Simulation summary

| crystal | space group | system | experimental value | functional | remark | result |
|---|---|---|---|---|---|---|
| Hf2SnV2Se10 | P-3m1 | - | - | PBEsol+DMFT | - | highest long-lived on-site d-electron moment in the paramagnetic (PM) phase 1.255 μ_B; maximum instantaneous local moment of a d shell 2.108 μ_B; QP mass enhancement 2.152 |
| C28H12F4N4O2S2 | P-1 | under 1 GPa | - | HSE06+D3(BJ) | - | calculated smallest valence-to-conduction band gap at the same k-point 0.785 eV |
| SiO2 | P6_322 | -0.8% uniaxial strain parallel to [11-20] | unstrained SiO2 (phase not stated): band gap 8.8 eV (approximate value) | DSH | - | calculated energy band gap 10.6 eV |
| SrAg4 | I4/mmm | +0.8% biaxial strain in the (100) plane | - | DFT-r2SCAN | - | average DOS within approximately ±0.2 eV of the Fermi level 0.352 states/eV per atom; E_strained − E_unstrained 0.256 meV/atom; average in-plane stress (tensile positive) 0.242 GPa |
| SrMg2NiF8 | P2/m | parallel (FM) spin order | - | DFT-r2SCAN | - | net spin moment 0.2 μB per atom |
| Pb2GeSe4 | P2_1/m | constrained to the Ba2GeSe4 lattice | - | DFT-r2SCAN | - | electron effective mass 0.32 m_0 |
| rock-salt TlCl | Fm-3m | -2% biaxial strain in the (110) plane | unstrained TlCl (CsCl structure, Pm-3m): band gap 3.25 eV (4.2 K, indirect, X6+ to R6-) | DFT-HSE06 | - | calculated energy band gap 3.2 eV |
| MgPb3SnTe5 | R3m | ordered, space group R3m, 21% unlike pairs | - | DFT-PBEsol | - | heat of formation -0.4 eV/atom |
| PtCo3Ni | R3m | - | - | DFT-HSE06 | doubtful: the cell isn't fully relaxed | heat of formation -0.2 eV/atom |
| α-ThSi2-type LaSi2 | I41/amd | - | - | MS-B86bl | - | average DOS within approximately ±0.4 eV of the Fermi level 0.514 states/eV per atom |
| Mn3Cu3Se8 | R-3m | parallel (FM) spin order | - | WC | - | net spin moment 0.6 μB per atom |
| K4Ca4AsP3 | I4mm | - | - | DFT-HSE06 | - | calculated energy band gap 2.3 eV |